MgHg2 in I4/mmm; r2SCAN; E_form -0.1 eV per atom [measured: formation enthalpy -60.5 kJ/mol, or -0.209 eV/atom (298 K, Knudsen effusion mass spectrometry)]